1. Br6InSb (C2): r2SCAN+rVV10 V/N 32 A^3/atom
2. CHf2In MAX phase (P63/mmc): r2SCAN meta-GGA net spin moment 0.0 Bohr magnetons per atom
3. marcasite-type RuTe2 (Pnnm): r2SCANh total (electronic + ionic) dielectric constant 20
4. indium aluminum telluride InAl3Te4 (P63mc): HSEsol computed direct band gap 2.08 eV, computed fundamental gap including spin–orbit effects 1.26 eV, density ρ 4.57 g/cm3, E_compound − E_competing phases 17 meV/atom
5. sodium dysprosium chloride Na2DyCl5 (Pnma): r2SCAN+rVV10 G-modulus 16 GPa, Young's modulus E 40 GPa
6. lead titanium oxide Pb2Ti3O8 (Cm): r2SCAN meta-GGA net spin moment 0.0 Bohr magnetons per atom
7. BaOSeZn (Cmcm): r2SCAN meta-GGA V/N 21 A^3/atom
8. titanium lead carbide Ti4PbC3 (P63/mmc): r2SCAN meta-GGA G-modulus 122 GPa, Young's modulus E 296 GPa
9. RaZrO3 (Pm-3m): r2SCAN meta-GGA net spin moment 0.0 Bohr magnetons per atom
10. Cl2Pm2S (R-3m): r2SCAN meta-GGA minimum principal-axis plasma energy ħω_p,min 0.13 eV, ratio of the second-largest to the largest principal plasma energy 1, flat-surface solar absorptance 43 %, visible light transmittance of a film 10 nm thick 55 %, −ε_1/ε_2 at 633 nm 0.00, optical reflectivity at a wavelength of 633 nm 44 %
11. potassium mercury tin selenide K2HgSnSe4 (I-42m), (100)-oriented surface: r2SCAN meta-GGA specific surface energy 0.2 J m-2
12. Cr2SnTeO8 (Cmmm): r2SCAN+U enthalpy of formation -1.9 eV per atom
13. yttrium nickel silicide YNiSi2 (Cmcm): r2SCAN meta-GGA enthalpy of formation -0.9 eV per atom
14. AuCu3-type YSn3 (Pm-3m), (211) surface: r2SCAN meta-GGA specific surface energy 0.5 J m-2
15. magnesium cadmium telluride MgCd2Te3 (Cc): r2SCAN+rVV10 G-modulus 13 GPa, Young's modulus E 36 GPa
16. gallium aluminum phosphide Ga3AlP4 (I-42m): G0W0 with spin-orbit coupling computed energy band gap 2.4 eV
17. Mg5STe4 (I-4m2), (101)-oriented surface: r2SCAN+rVV10 specific surface energy 0.6 J m-2
18. silver tin selenide AgSn4Se5 (I4/m): the Boltzmann equation for a metal (on r2SCAN's electron-phonon coupling, with PBEsol's spin-orbit correction) electron mean free path λ at 300 K (r2SCAN, with any SOC correction) 3.2 nm, r2SCAN electron-phonon resistivity at 300 K, SOC-corrected where applicable 99.48 μΩ cm, ρ(300 K) for 8 nm × 8 nm wire (r2SCAN, SOC-corrected where applicable) 75.8 μΩ cm, electron mean free time in the Drude model at 300 K 4.78 fs, r2SCAN electrical resistivity anisotropy ratio (max/min, including any SOC correction) 2.65, minimum over directions of the phonon-limited resistivity ρ at 300 K (r2SCAN, with SOC correction if any) 58.19 μΩ cm
19. Ba(O2)2 (C2/c), (100) surface: r2SCAN+rVV10 specific surface energy 0.4 J m-2
20. intermetallic Ba2AuBi (Fm-3m): r2SCAN+rVV10 density ρ 7.97 g/cm3, E_compound − E_competing phases 24 meV/atom, cohesive energy of the solid 3.73 eV per atom
21. L12 AuPd3: G0W0 from r2SCAN G0W0 quasiparticle lifetime of electrons 2 eV above the Fermi level 7.9 fs, mean free path for inelastic scattering of 2 eV electrons at the G0W0 level 9.4 nm, mean free path for inelastic scattering of 5 eV electrons at the G0W0 level 3.09 nm, inelastic lifetime τ of 2 eV holes in the G0W0 approximation 1.6 fs, inelastic mean free path (IMFP) of 2 eV holes from G₀W₀ 0.6 nm
22. aluminum arsenide AlAs (Cmcm): HSE06 hybrid DFT computed energy band gap 0.0 eV; vs experiment: AlAs (F-43m): band gap = 2.17 eV (298 K)
23. sodium bismuth oxide Na2Bi4O7 (C2/c), (11-1)-oriented surface: r2SCAN meta-GGA specific surface energy 0.3 J m-2
24. BNTi2 (Cmcm): r2SCAN meta-GGA G-modulus 164 GPa, Young's modulus E 401 GPa
25. chalcopyrite CuInS2: HSE06 hybrid DFT computed energy band gap 1.2 eV; vs experiment: band gap = 1.57 eV
26. lutetium silver telluride LuAgTe2 (P3m1): r2SCAN, harmonic min. optical phonon freq. at Γ (DFT-r2SCAN, neg. if imag.) 51 cm-1, highest q = 0 phonon frequency from the analytic part of the r2SCAN dynamical matrix 160 cm-1, lowest wavenumber of the cell-doubling phonons calculated with r2SCAN (negative if imaginary) 16 cm-1, r²SCAN minimum phonon frequency (negative if imaginary, otherwise set to 0) 0 cm-1, ω_max (r2SCAN) 172 cm-1, r²SCAN mean phonon frequency 91 cm-1
27. cubic perovskite GeO3Sr, (210)-oriented surface: r2SCAN meta-GGA specific surface energy 1.1 J m-2
28. rhenium nitride Re3N (P-6m2): r2SCAN+rVV10 density ρ 19.59 g/cm3, E_compound − E_competing phases -65 meV/atom, cohesive energy of the solid 7.34 eV per atom, density of states at the Fermi level 0.41 per eV per atom
29. Nb3S2 (Pnma): r2SCAN+rVV10 enthalpy of formation -0.9 eV per atom
30. nickel iron oxide Ni2FeO4 (Fd-3m): r2SCAN, from the optical spectrum plasma frequency of the Drude term 1.83 eV
31. BaNa2S4Si (I-42m): r2SCAN meta-GGA enthalpy of formation -1.5 eV per atom
32. indium aluminum oxide In3Al5O12 (Ia-3d): HSE06+D3 enthalpy of formation -2.6 eV per atom